{"compound": "S2 Sc4 Te1 (130) surface", "space_group": "Cmcm", "method": "r²SCAN", "r2SCAN molecular adsorption energy of H2 [eV]": -0.21}
{"compound": "As1 Fe4 P3 (011) surface", "space_group": "Pm", "method": "r²SCAN", "r2SCAN molecular adsorption energy of H2 [eV]": -0.15}
{"compound": "Heusler Cu2TiIn (110) surface", "method": "r²SCAN", "r2SCAN molecular adsorption energy of H2 [eV]": -0.46}
{"compound": "hollandite BaTi6O12 (110) surface", "space_group": "I4/m", "method": "r²SCAN", "r2SCAN molecular adsorption energy of H2 [eV]": -0.09}